Hg<sub>2</sub>AgAlTe<sub>4</sub> (I-42m, #121) by GGA-PBEsol (remark: without LO-TO splitting) -> ω<sub>max</sub>(Γ) 293 cm^-1
CuSiO3 (Pmma), -1.5% uniaxial strain along [010] by HSE06+D3(BJ) (remark: not the ground state; without LO-TO splitting) -> ω<sub>max</sub>(Γ) 1121 cm^-1
Cd<sub>3</sub>HgTe<sub>4</sub> (R3m, #160), at 1 GPa by GGA-PBEsol (remark: without LO-TO splitting) -> ω<sub>max</sub>(Γ) 160 cm^-1
LiAlI<sub>4</sub> (I-4, #82), -1.5% biaxial strain in the (100) plane by PET-MAD-S 1.6 (machine-learned potential) (remark: without LO-TO splitting) -> ω<sub>max</sub>(Γ) 336 cm^-1